Computed values

tetragonal Al3Nb (niobium trialuminide) [#139], random distribution of interstitial oxygen, D0₂₂ structure, 12.0 defects per 100 lattice sites | PBEsol | density 4.55 g/cm³ | volume change from the perfect crystal with as many sites (uncertain by 0.5 points or more) 5.5 %
a-Cu60Zr40, spin-restricted | r2SCAN (remark: not checked against measurements; a learned potential made the glass) | density 7.67 g/cm³ | density of states at the Fermi level 0.73 states/(eV atom)
solid Nb(C5H4tBu)2Cl2, molecular lattice, space group P212121, primitive-cell Z = 4 | rev-vdW-DF2 | density 1.546 g/cm³ | shortest lattice constant 10.220 Å | middle lattice constant 12.843 Å | longest lattice constant 13.294 Å
solid Ga(C2H6Se)Cl3 (C2H6Se has SMILES C[Se]C), molecular crystal, space group Pbcm, 4 formula units per primitive cell | rev-vdW-DF2 | density 2.340 g/cm³ | shortest lattice constant 6.185 Å | middle lattice constant 10.369 Å | longest lattice constant 12.621 Å | lowest optical phonon wavenumber at Γ 12 cm-1